First-principles data

Ni2TaZn in P4/mmm, No. 123
functional: HSE
elastic constant C13: 148.8 GPa
elastic constant C33: 229.0 GPa
elastic constant C44: 117.9 GPa
νH: 0.325
aggregate compressional wave velocity VP: 4.854 km s⁻¹
transverse elastic wave velocity in the polycrystal: 2.474 km s⁻¹

InSr in R-3m, No. 166, started as R-3m
functional: GGA-PBEsol
elastic constant C13: 16.21 GPa
elastic constant C33: 24.38 GPa
elastic constant C44: 23.82 GPa
νH: 0.246
aggregate compressional wave velocity VP: 2.996 km s⁻¹
transverse elastic wave velocity in the polycrystal: 1.740 km s⁻¹

La2S2Se in R-3m, No. 166
functional: rev-vdW-DF2
elastic constant C13: 14.19 GPa
elastic constant C33: 26.32 GPa
elastic constant C44: 2.27 GPa
νH: 0.357

LuKTe2 in P6_3/mmc, No. 194
functional: GGA-PBEsol
elastic constant C13: 18.00 GPa
elastic constant C33: 52.82 GPa
elastic constant C44: 18.90 GPa
νH: 0.247
aggregate compressional wave velocity VP: 3.095 km s⁻¹
transverse elastic wave velocity in the polycrystal: 1.794 km s⁻¹

NiPt2CoFe2 in P4mm, No. 99
functional: GGA-PBEsol
elastic constant C13: 174.4 GPa
elastic constant C33: 313.9 GPa
elastic constant C44: 135.4 GPa
largest single-site spin moment (m_max): 2.853 μB
νH: 0.294
aggregate compressional wave velocity VP: 5.245 km s⁻¹

Ni8Ir in I4/mmm, No. 139
functional: r²SCAN
elastic constant C13: 179.0 GPa
elastic constant C33: 323.1 GPa
elastic constant C44: 146.9 GPa
largest single-site spin moment (m_max): 0.935 μB
νH: 0.293
aggregate compressional wave velocity VP: 5.830 km s⁻¹

AuCo3Ca2 in R-3m, No. 166
functional: r2SCAN+rVV10
elastic constant C13: 44.99 GPa
elastic constant C33: 142.4 GPa
elastic constant C44: 35.34 GPa
largest single-site spin moment (m_max): 1.680 μB
orbital magnetic moment of the most magnetic element: 0.071 μB
νH: 0.286

Ni2FeMg5O8 in P4/mmm, No. 123
functional: GGA-PBEsol
remark: not the ground state
elastic constant C13: 104.3 GPa
elastic constant C33: 267.9 GPa
elastic constant C44: 103.9 GPa
largest single-site spin moment (m_max): 3.439 μB
νH: 0.246
aggregate compressional wave velocity VP: 7.684 km s⁻¹

Pd6PtCr in P4/mmm, No. 123
functional: r²SCAN
elastic constant C13: 158.8 GPa
elastic constant C33: 228.2 GPa
elastic constant C44: 76.52 GPa
largest single-site spin moment (m_max): 3.443 μB
νH: 0.361
aggregate compressional wave velocity VP: 4.589 km s⁻¹

ZnMg4Te5 in R3m, No. 160
functional: GGA-PBEsol
elastic constant C13: 26.34 GPa
elastic constant C33: 65.65 GPa
elastic constant C44: 10.76 GPa
νH: 0.347
aggregate compressional wave velocity VP: 3.686 km s⁻¹
transverse elastic wave velocity in the polycrystal: 1.782 km s⁻¹

HfNF in R-3m, No. 166
functional: r²SCAN
elastic constant C13: 141.6 GPa
elastic constant C33: 254.8 GPa
elastic constant C44: 102.8 GPa
νH: 0.344
aggregate compressional wave velocity VP: 5.362 km s⁻¹
transverse elastic wave velocity in the polycrystal: 2.613 km s⁻¹

Cu2CdI4 in I-42m, No. 121
functional: r²SCAN
elastic constant C13: 16.33 GPa
elastic constant C33: 26.80 GPa
elastic constant C44: 12.34 GPa
νH: 0.300
aggregate compressional wave velocity VP: 2.536 km s⁻¹
transverse elastic wave velocity in the polycrystal: 1.355 km s⁻¹